{"compound": "NF3 adsorbed on Si(100)-(2×1), with one Cl on each dimer atom", "system": "coverage 0.85 per nm², reacted: split into N (on Si) and 3 × F (on Si), 3 F-N bonds opened", "method": "rev-vdW-DF2//r2SCAN+rVV10", "remark": "not checked against measurements; other products may be lower", "reaction energy for chemisorption from the gas, with reaction at the surface (negative = exothermic) [eV]": -8.93}
{"compound": "acetylacetone (enol) adsorbed on α-cristobalite SiO2(101) with 2.4 OSiMe3 and 2.4 OH per nm²", "system": "coverage 0.61 per nm², reacted: C6H11O2 (with CH3 from the surface, on Si), 1 O-H bond opened and 1 O-H bond formed", "method": "RPBE-D3//r2SCAN+rVV10", "remark": "not checked against measurements; one of several forms of this termination; other products may be lower", "reaction energy for chemisorption from the gas, with reaction at the surface (negative = exothermic) [eV]": -0.96}